Computed values

According to DFT-r2SCAN, substitutional S on the Si site at the Si-terminated CoSi2(111)/β-Si3N4(0001) coincidence interface (energetically preferred site, 0.49 nm² of interface per solute atom, 4:1 surface cells matched at 0°, mismatch strain of -1.2% and -1.2% taken up by Si3N4) (remark: an idealized interface, with no sites tried inside the Si3N4) has a minimum S-Co distance from the solute of 2.23 angstrom, a minimum S-Si distance from the solute of 2.78 angstrom, a Bader charge on the S solute atom of -0.66 e and a S solute Voronoi volume of 14.2 Å3.